First-principles data

When an O atom (bonded to 1 In and 2 Ga; 3.56 Å from the defect) at interstitial H (charge +1; as a hydroxyl; nearest metals Zn at 2.6 Å, Zn at 2.6 Å, Zn at 2.7 Å, In at 2.9 Å and Ga at 3.1 Å) in amorphous InGaZnO4 (cooled at 270 K/ps) is calculated with LAK on r2SCAN geometries (remark: such values missed their lab check; a learned potential made the glass), the C_Q(¹⁷O) is 4.96 MHz.

We ran ωB97X-D3(BJ) on gaseous Ge(SH)2⁻ (doublet, anion of: bis(sulfanyl)germanium) and found that its Ge(center)–S(ligand) distance is 2.354 angstrom and its S–Ge–S interatomic angle is 96 °.

We ran HSE06 on r2SCAN geometries on amorphous SiO2 with one added Cd atom (charge state 0, averaged over the lowest-energy site in each cell) (remark: not checked against measurements; a learned potential made the glass) and found that its solution energy with a gas-phase Cd atom as reference is 0.15 eV.

When interstitial H in a non-crystalline In-Ga-Zn mixed oxide (In:Ga:Zn = 4:2:3 by moles of metal) (structure 6, 168 atoms per cell) is calculated with DD-PBE0 + transition-state theory with r2SCAN prefactors (remark: a learned potential made the glass; the activation energy is too high, to judge by measurements), the defect diffusivity at 100 °C in charge state +1, as log10(D in cm²/s) is -17.0, the defect diffusivity at 200 °C in charge state +1, as log10(D in cm²/s) is -13.7, the defect diffusivity at 300 °C in charge state +1, as log10(D in cm²/s) is -11.5 and the defect diffusivity at 400 °C in charge state +1, as log10(D in cm²/s) is -10.0.

We ran r2SCAN on wurtzite AlN with Mg on 8.33% of the cation sites and O on 8.33% of the anion sites (stress-free, one quasi-random Al44Mg4N44O4 cell, uniform polarization reversal through the layered hexagonal structure) (remark: not checked against measurements) and found that its energy barrier for polarization reversal is 194.2 meV per formula unit and its ΔE(reversed − initial), same dopant site occupancy is 0.7 meV per formula unit.

We ran PBE0-D3(BJ)//ωB97X-D3(BJ) on gaseous Mo(CO)5(PH3) (name: pentacarbonyl(phosphine)molybdenum) (remark: not checked against measurements; the ion is at best metastable) and found that its adiabatic electron affinity is 0.64 eV and its anion VDE is 0.74 eV.

We ran RPBE//rev-vdW-DF2 on BF2 on the (211) surface of iridium (remark: the same calculation in rev-vdW-DF2 missed its lab check) and found that its formation energy w.r.t. HF(g) + BH3(g) + H2(g) is -3.34 eV.

When the reaction Mo(N(CH3)2)4(g) + 2 NH3(g) → Mo(s) + 2 CH3NCH2(g) + 4 CH3NH2(g) is calculated with optB88-vdW//rev-vdW-DF2 (remark: this method missed its lab check, putting depositions too far uphill), the electronic contribution to the reaction energy is 1.38 eV, the reaction free energy ΔG(T = 200 °C, pi = 1 bar for each gas) is -1.13 eV, the reaction free energy ΔG(T = 300 °C, pi = 1 bar for each gas) is -1.63 eV and the reaction free energy ΔG(T = 400 °C, pi = 1 bar for each gas) is -2.13 eV.

We ran HSE06-D3//r2SCAN+rVV10 on dicobalt hexacarbonyl tert-butylacetylene adsorbed on bare monoclinic HfO2(-111) (coverage 0.76 per nm², reacted: 3 of its O on 1 Hf, 1 of its Co on 1 O, rearranged, and in the adsorbate 1 Co-C bond opened and 1 C-C and 2 Co-C bonds formed) (remark: not checked against measurements; other products may be lower) and found that its reactive adsorption energy E_ads vs. gas-phase adsorbate (more negative = stronger binding) is -2.54 eV.

We ran harmonic transition-state theory on RPBE//rev-vdW-DF2 on CH3NCNCH3(ads) → CH3NCNCH2(ads) + H(ads) on Si-terminated CoSi2(111) and found that its log10 k_fwd (s⁻¹) at 200 °C is -2.9, its log10 k_fwd (s⁻¹) at 300 °C is -0.1, its log10 k_fwd (s⁻¹) at 400 °C is 1.8, its log10 of the reverse rate coefficient in s⁻¹ per surface site at 300 °C, for unit coverages of the reacting species is 7.1 and its reactive sticking coefficient at 300 °C (log10) is -8.2.

We ran HSE06-D3(BJ)//r2SCAN+rVV10 on the reaction O-H* + SiH2(NEt2)2 → O-SiH2(NEt2)* + HNEt2 (SiH2(NEt2)2 = bis(diethylamino)silane) at a full inhibitor layer of (dimethylamino)trimethylsilane (bound by SiMe3(NMe2) + H* → SiC3H9* + C2H7N; 0.7 per nm²) on methylated amorphous SiO2 (a model of SiOCH), with 2.8 Si-CH3 and 1.4 OH per nm² (1.45 nm² cell) (remark: not checked against measurements; one patch of a glass that a learned potential made; the by-product is still bonded; the slab may have a lower form) and found that its ΔE (separated reactants → intermediate with by-product still attached) is -0.78 eV.

We ran PBE0-D3(BJ)/SMD//B3LYP-D4 on Si–O scission (cluster: Si(CH3)(OH)2-OSi(OH)3, model for: low-k OSG, etchant: aq. HF2⁻) (extra explicit waters: 3, etchant: 1 M, mechanism: associative) (remark: this method missed its lab check; the change with temperature is unreliable) and found that its lg(k/s⁻¹) per bond from Eyring theory at 80 °C and c(etchant) = 1 mol/L is 4.0.